Simulation summary

the dissociation of adsorbed CH3CH2OH into adsorbed CH2CH2OH and H on CO-precovered Ru(0001) (9.8 CO per nm²) (slab area 1.02 × 10⁻¹⁴ cm² per cell) was studied in r²SCAN+rVV10//rev-vdW-DF2 (remark: the same calculation in rev-vdW-DF2 missed its lab check on clean surfaces' barriers), where its transition-state energy relative to the adsorbed reactant equals 1.02 eV, its transition-state energy relative to the separately adsorbed products equals 1.09 eV and its ΔE_TS relative to the clean surface (gas-phase reference for both) equals 0.21 eV.
Within r2SCAN, the recoil ejection of Hf from the surface of initially bare amorphous HfO2, with O replaced by 2 Br at 0.8 per nm² (Hf given momentum along the outward surface normal, 5 Hf-O and 1 Hf-Br bonds to the rest of the surface, Δz = 1.65 Å below the highest atom, 1.19 nm² cell, 0 K) (remark: not checked against measurements; a learned potential made the glass) is found to have a frozen-geometry removal energy E_rem of neutral Hf of 23.60 eV.
A Ga atom (bonded to 5 O; 3.09 Å from the defect) at interstitial H (charge -1; as a hydroxyl; nearest metals Ga at 2.5 Å, Ga at 2.5 Å, Ga at 2.8 Å, Ga at 2.9 Å and Ga at 3.1 Å) in amorphous Ga2O3 was studied in LAK on r²SCAN geometries (remark: such values missed their lab check; a learned potential made the glass; metals trap two of the electrons), where its NQCC C_Q for Ga-71 equals 4.4 MHz.
silicon–silicon bond cleavage of SiH3–SiH3 by F⁻ in water, modelling silicon (cluster-continuum, 1 added explicit waters, etchant at 1 M, addition–elimination via an adduct) was studied in PBE0-D3(BJ)/SMD//B3LYP-D4 (remark: this method missed its lab check; the change with temperature is unreliable; rough, as its top isn't a saddle; with so few waters the barrier may be far off), where its log10 of the per-bond transition state theory rate in s⁻¹ at 80 °C in 1 M etchant equals 3.4.
Within HSE06-D3(BJ), the band of the Al-N stretch of N bonded to Al and two C (one mode per cell) at the reacting site after the step Hf(NMe2)4 → Hf(NMe2)3* + NMe2* on bare AlN(10-10) (computational cell 0.9 nm² in area) (remark: the product may have lower forms) is found to have a mean bond length ⟨r⟩ of the stretching bonds of 1.878 Å.
Within PBEsol ΔSCF on r²SCAN+rVV10 geometries, a surface Ta atom (bonded to 2 H and 10 Ta, and to 2 Si of the adsorbate; 0.1 Å above the adsorbate-free surface's top heavy atom) beside reacted Si2H6 (split into H2Si2 (on Ta) and 4 × H (on Ta)) on bare Ta(110) surface (adsorbate coverage of 0.81 per nm²) (remark: its lab check passed, but had no case like this; other products may be lower) is found to have a Ta 4f7/2 core-level binding energy relative to E_F (calibrated against one experimental peak) of 22.05 eV and a tantalum 4f7/2 core-electron binding energy shift (ΔCEBE) from the same level in the substrate of 0.48 eV.
the reaction Ir(acac)(CO)2* → Ir(acac)(CO)* + CO* on Ir(211) precovered with 1.6 acac per nm² (1.82 nm² cell, acac: acetylacetonate) was studied in harmonic transition-state theory on RPBE//rev-vdW-DF2 (remark: the layer rearranges into a higher form than its reference, and a lower one may exist; the layer has a lower arrangement that the search missed; the search may have missed a lower arrangement of the layer; may be too fast, as any rise to the separated fragments isn't counted), where its log10 of the forward rate coefficient in s⁻¹ at 200 °C equals 13.0, its log10 of the forward rate coefficient in s⁻¹ at 300 °C equals 13.1 and its log10 of the forward rate coefficient in s⁻¹ at 400 °C equals 13.1.
An O atom (bonded to 2 Ga and 2 Zn at 1.85 to 2.23 Å) in amorphous Ga-Zn-O with Ga:Zn = 2:1 (pristine, quenched model 3) was studied in r2SCAN (remark: such values missed their lab check; a learned potential made the glass), where its C_Q(¹⁷O) equals -3.97 MHz and its EFG asymmetry parameter η equals 0.40.
Within rev-vdW-DF2, the band of the symmetric Si-O stretch of OH bonded to Si (one mode per cell) at the reacting site before the step O-H* + (O)2Hf(C5H5)(NMe2)* → (O)3Hf(C5H5)* + HNMe2 (earlier: HfCp(NMe2)3 binds at O-H and loses NMe2 as HNMe2, then the grafted group loses NMe2 as HNMe2 to another O-H) on amorphous SiO2 with 4.1 OH per nm² (1.5 nm² cell) (remark: not checked against measurements; one small patch, and a learned potential made the glass) is found to have an infrared intensity per cell for polarization perpendicular to the surface of 34 km/mol.
tetragonal (P42/nmc) ZrO2 with Sc on 12.5% of the cation sites and compensating vacancies on 3.12% of the O sites (clamped to the polar phase's (001) plane at 0% biaxial strain, in its own lowest orientation, one quasi-random Zr28Sc4O62 cell) was studied in LDA (remark: not checked against measurements), where its smallest of the three pseudocubic lattice parameters equals 5.012 Å, its length of the middle pseudocubic axis equals 5.025 Å and its largest pseudocubic lattice parameter equals 5.148 Å.
Au replacing Bi (Au_Bi) in ferroelectric SrBi2Ta2O9 (at the chemical-potential limit giving the lowest formation energy, Δμ(Au) = 0 eV, Δμ(Bi) = -1.73 eV (elemental references)) was studied in r²SCAN with HSE06 band edges (remark: not checked against measurements), where its E_form at the VBM (q = +3) equals -0.50 eV, its E_form at the VBM (q = +2) equals 0.41 eV, its E_form at the VBM (q = 0) equals 2.15 eV, its E_form at the VBM (q = -1) equals 4.88 eV, its E_form at the VBM (q = -2) equals 7.29 eV and its ΔH_f (E_F = E_VBM + E_g/2) equals 2.15 eV.
Within rev-vdW-DF2, the band of the skeletal bend at Si bonded to four O (mixed with the skeletal bend at O bonded to C and Si; the lower in wavenumber of 2 such; 5 modes per cell) at the reacting site after the step O-H* + Si(OEt)4 → O-Si(OEt)3* + EtOH on amorphous InGaZnO4 surface carrying 6.9 × 10¹⁴ OH/cm² (computational cell 1.2 nm² in area) (remark: such values missed their lab check in r2SCAN+rVV10; one small patch, and a learned potential made the glass; the product may have lower forms; less sure, as it couples to atoms that were held) is found to have an intensity-weighted mean harmonic frequency of 375 1/cm.